Simulation summary

HSE06 predicts that the Mg_Si–Ga_Si pair in 4H-carborundum (4H polytype, charge -1, spin 1, on the hexagonal site of Si and the quasi-cubic site of Si, about C1 symmetry, nucleus: C with 2 Si at 1.81 to 1.82 Å, 1 Ga at 1.98 Å and 1 Mg at 2.11 Å, with the most spin) (remark: the ground state is unsure) has a smallest-magnitude principal component of the carbon-13 HFC tensor of -2.47 MHz, a ¹³C hyperfine tensor eigenvalue with the second-largest absolute value of -4.06 MHz, a ¹³C hyperfine principal value Azz (largest in magnitude) of 75.7 MHz and a core-polarization contribution to the ¹³C isotropic hyperfine coupling constant of -31.2 MHz.
HSE06 predicts that Au_C in cubic diamond (carbon) (charge +2, spin 1/2, about C3v symmetry, nucleus: C with 4 C at 1.52 to 1.55 Å, 2.25 Å from the atom with the most spin, mean of 3 alike) has a smallest-magnitude principal component of the carbon-13 HFC tensor of 27.3 MHz, a ¹³C hyperfine tensor eigenvalue with the second-largest absolute value of 27.6 MHz, a ¹³C hyperfine principal value Azz (largest in magnitude) of 42.2 MHz and a core-polarization contribution to the ¹³C isotropic hyperfine coupling constant of -4.42 MHz.